Calculated properties

Na₃Mg₂NbO₆ [Fddd] was studied in r2SCAN, where its magnetization M equals 0.00 Bohr magnetons per atom.